{"compound": "bare Ru(0001) surface", "system": "reaction C8H20NSi* → CH2* + C7H18NSi* at a full inhibitor layer of (tert-butyl)(dimethylamino)dimethylsilane (bound by SiMe2(tBu)(NMe2) → SiC8H20N* + ½ H2; 1.9 per nm²), 1.57 nm² cell", "method": "r²SCAN+rVV10", "remark": "other bonds change too", "Si-C distance at the transition state (a bond that the reaction breaks) [Å]": 2.10, "lower bound on the transition state's imaginary frequency [cm-1]": 104, "zero-point correction to the activation barrier [eV]": -0.03}
{"compound": "bare Pt(111) surface", "system": "reaction C6H17N2Si* → CH2* + C5H15N2Si* at a full inhibitor layer of bis(dimethylamino)dimethylsilane (bound by SiMe2(NMe2)2 → SiC6H17N2* + ½ H2; 1.2 per nm²), 1.67 nm² cell", "method": "r²SCAN+rVV10", "Si-C distance at the transition state (a bond that the reaction breaks) [Å]": 2.04, "lower bound on the transition state's imaginary frequency [cm-1]": 337, "zero-point correction to the activation barrier [eV]": -0.07}